DFT results

* GaMg (I4₁/a), structure optimized with r2SCAN: LAK + Boltzmann transport with a constant mean free path (remark: not checked against measurements) transverse orbital magnetoresistance ratio averaged over three axes for field times mean free path of 100 T nm 3.5 %, transverse orbital magnetoresistance ratio averaged over three axes for field times mean free path of 1000 T nm 64 %, three-axis-averaged longitudinal orbital magnetoresistance at Bλ = 100 T·nm 2.1 %, three-axis-averaged longitudinal orbital magnetoresistance at Bλ = 1000 T·nm 29 %
* elemental silicon-I, Cu_Si defect, charge +1, spin 1, about C3v symmetry, nucleus: Cu with 4 Si at 2.35 to 2.42 Å, part of the defect and with the most spin: PBEsol on HSE06 geometries (remark: the ground state is unsure) site spin magnetisation (Voronoi-cell integration) 0.284 electrons
* amorphous HfO₂ with 6.7×10¹⁴ OH/cm², reaction O-H* + Hf(NMe2)4 → O-Hf(NMe2)3* + HNMe2 (Hf(NMe2)4 = tetrakis(dimethylamido)hafnium) at a full inhibitor layer of 1,3-dimethylimidazol-2-ylidene (bound by IMe + H* → C5H9N2*; 0.8 per nm²), A = 1.19 nm² per cell: optB88-vdW//r2SCAN+rVV10 (remark: not checked against measurements; one patch of a glass that a learned potential made) ΔE‡ relative to the separated reactants -1.99 eV, change in transition-state energy due to the inhibitor (inhibited − uninhibited, most favorable site on each) 0.03 eV, energy of the adsorbed products relative to the separated reactants -3.35 eV, ΔE, separated reactants → separated products -2.22 eV
* 4H-carborundum, polytype 4H, h site of the Si sublattice: DFT (r2SCAN) on-site force constant of Si along the softest direction 25.7 eV/Å², middle eigenvalue of the on-site force-constant matrix of Si 26.5 eV/Å², on-site force constant of Si along the stiffest direction 26.5 eV/Å²
* bare Cu(111) surface against a hydroxylated ZrO₂(-111) surface of the monoclinic phase, with 4.5 bridging OH per nm², initial uptake of HfCl4 after the inhibitor butylphosphonic acid (100 Pa; a full layer wherever it stays), precursor supplied at 10 Pa: transition-state theory on r2SCAN+rVV10 (no better than guessing on published processes) (remark: this method missed its lab check on sticking probabilities; first steps on ideal surfaces, not a film's selectivity; the limits are for a further step that takes 1 s or no time; this approach missed its lab check on selectivity; uptake on Cu(111) is rough; uptake on ZrO2 is rough) lower limit of log10 r_uptake(Cu(111)) − log10 r_uptake(ZrO₂) at 150 °C -15.8, lower limit of log10 r_uptake(Cu(111)) − log10 r_uptake(ZrO₂) at 250 °C -10.2, lower limit of log10 r_uptake(Cu(111)) − log10 r_uptake(ZrO₂) at 350 °C -10.7, upper limit of log10 of the uptake rate on Cu(111) over that on ZrO₂ at 150 °C -2.5, upper limit of log10 of the uptake rate on Cu(111) over that on ZrO₂ at 250 °C -2.1, upper limit of log10 of the uptake rate on Cu(111) over that on ZrO₂ at 350 °C -1.8
* Hf(NEt2)4 adsorbed on hydroxylated monoclinic ZrO2(-111), with 4.5 bridging OH per nm², non-dissociative adsorption, θ = 0.56 nm⁻²: r2SCAN+rVV10 (remark: at best metastable, as a reacted form is lower in r2SCAN+rVV10) minimum N-Zr distance between adsorbate N and surface Zr 2.56 Å, minimum Hf-O distance between adsorbate Hf and surface O 2.26 Å, largest Hf-N bond length change, adsorbed minus free molecule 0.233 Å, largest C-N bond length change, adsorbed minus free molecule 0.040 Å, largest C-H bond length change, adsorbed minus free molecule -0.014 Å
* Si3Ge (P-4m2) with Al on 2.08% of the Si sites (7.5×10²⁰ cm⁻³), ordered alloy, periodic array of neutral dopants, site beside 2 Si and 2 Ge, at the undoped r2SCAN lattice, site symmetry mm2, no spin-orbit coupling: TASK on r2SCAN geometries (remark: not checked against measurements; another form is close in energy, and other methods may prefer it) EV(doped) − EV(undoped) with the host cores aligned 0.108 eV, Bloch character retained by the valence band edge 97 %, atom-projected weight of Al at the valence band edge EV 1.9 %, dopant-induced CB edge shift (host-core reference) 0.058 eV, retained spectral weight at the conduction band minimum (CBM) 98 %, Al character of the CBM 0.8 %
* α-cristobalite SiO2(101) with 4.9 single silanols per nm², reaction O-Si(OEt)3* → O-Si(OH)(OEt)2* + CH2=CH2 (alkene elimination; following O-H* + Si(OEt)4 → O-Si(OEt)3* + EtOH; the grafted Si is bonded to one O of the surface), 1.63 nm² cell: ωB97M-V//r2SCAN+rVV10 with a CCSD(T) cluster correction (remark: not checked against measurements) reaction energy to the separated products 0.92 eV, reaction energy, final state = products on the surface before desorption 0.60 eV, energy cost of desorbing the gaseous product from the surface 0.33 eV
* gas-phase dissociative attachment (e + Ru(OH) → OH + Ru⁻): B2GP-PLYP-D3(BJ)//ωB97X-D3(BJ) (remark: not checked against measurements; an atom's spin-orbit lowering may be too small) thermodynamic energy threshold E_thr at 0 K 2.40 eV
* B2 nickel monoaluminide, Au_Al defect: DFT (PBEsol) (remark: not checked against measurements) ΔE^f (hydrostatic, ΔV/V0 = -1.5%) 73 meV, ΔE^f (hydrostatic, ΔV/V0 = +1.5%) -68 meV, ΔEf at -2% biaxial strain in the (001) plane 29 meV, ΔEf at +2% biaxial strain in the (001) plane -103 meV, change in defect formation energy at -1% strain under uniaxial stress along [100] 6 meV, change in defect formation energy at +1% strain under uniaxial stress along [100] -13 meV
* low-density a-InGaZnO₄ model with ρ = 5.53 g·cm⁻³, O atom (bonded to 1 Ga and 2 Zn; 2.91 Å from the defect) at an O vacancy holding two H (charge 0; as two H on metals; the missing O was bonded to 2 In and 1 Zn; nearest metals In at 2.0 Å, Zn at 2.1 Å, In at 2.1 Å, Zn at 3.6 Å and Zn at 3.6 Å): DFT (r2SCAN) (remark: such values missed their lab check; a learned potential made the glass) C_Q(¹⁷O) 5.11 MHz, EFG tensor asymmetry 0.55
* polar Pca2₁ ZrO₂ with cation-site fractions of 12.5% Lu and 12.5% Nb, mechanically free, single SQS configuration Zr₂₄Lu₄Nb₄O₆₄, uniform polarization flip, spacer layers turn polar and polar layers turn into spacers: DFT-LDA (remark: not checked against measurements) E_reversed − E_initial (dopants fixed in place) -3.0 meV per formula unit, spontaneous polarisation along c, taken as half the switched charge 56.8 μC/cm2
* zinc-blende boron nitride, Pᵢ defect, 1×10²⁰ cm⁻³ of defects in the +3 charge state, neglecting phonon-carrier scattering: PBEsol (partly with r2SCAN force constants) + T-matrix and Boltzmann transport (remark: the same calculation in r2SCAN missed its lab check on dopants that give free carriers; the defect's scattering is probably a little low; from a small supercell, whose images affect the defect strongly) mean phonon scattering rate at 3 THz due solely to defect-induced IFC changes 0.75 ns⁻¹, mean phonon scattering rate at 4 THz due solely to defect-induced IFC changes 2.6 ns⁻¹, mean phonon scattering rate at 6 THz due solely to defect-induced IFC changes 19 ns⁻¹, mean phonon scattering rate at 8 THz due solely to defect-induced IFC changes 97 ns⁻¹, mean phonon scattering rate at 12 THz due solely to defect-induced IFC changes 240 ns⁻¹, mean phonon scattering rate at 16 THz due solely to defect-induced IFC changes 160 ns⁻¹
* F-terminated wurtzite ZnO(10-10) with 11.9 F/nm², reaction Zn* + F* + iPrOH(g) → Zn(OiPr)* + HF(g) at a top Zn atom (originally bonded to 4 F and 1 O), surface area of 1.34 nm² per cell: RPBE//r2SCAN+rVV10 (remark: not checked against measurements; the surface is metastable, as it has a lower form) reaction energy of the ligand uptake step 0.33 eV
* aluminium (Fm-3m), under uniaxial tension along [100], all other stress components relaxed: DFT (r2SCAN) E_strain at tensile strain ε = 1% 0.5 meV atom⁻¹, E_strain at tensile strain ε = 2.5% 3.0 meV atom⁻¹, E_strain at tensile strain ε = 5% 11.6 meV atom⁻¹, E_strain at tensile strain ε = 7.5% 25.1 meV atom⁻¹, E_strain at tensile strain ε = 10% 43.1 meV atom⁻¹, E_strain at tensile strain ε = 12.5% 64.9 meV atom⁻¹
* reaction MoH(Cp)* → Mo(Cp)* + H* on Si-terminated tetragonal MoSi2(112): rev-vdW-DF2 (remark: this method puts whole depositions too far uphill) reaction energy E_rxn, non-interacting separate adsorbates -0.82 eV